N_O-H_i in ferroelectric orthorhombic hafnium oxide (charge +1, spin 1/2, on the O site with 3 Hf at a mean 2.10 Å, about C1 symmetry, nucleus: Hf with 6 O at 2.02 to 2.21 Å and 1 N at 2.49 Å, 2.49 Å from the atom with the most spin) was studied in DD-PBE0 on HSE06 geometries (remark: this charge is never the stable one; the electron may be partly the host's own), where its ∫(ρ↑ − ρ↓) dV over the atom's Voronoi cell equals 0.024 electrons.

Within PBEsol on HSE06 geometries, C_Si-Mg_Si in 4H-silicon carbide (4H polytype, charge 0, spin 1, on the hexagonal site of Si and the quasi-cubic site of Si, about C1 symmetry, nucleus: Si with 4 C at 1.85 to 1.88 Å, 1.85 Å from the atom with the most spin) (remark: the ground state is unsure) is found to have a ∫(ρ↑ − ρ↓) dV over the atom's Voronoi cell of 0.022 electrons.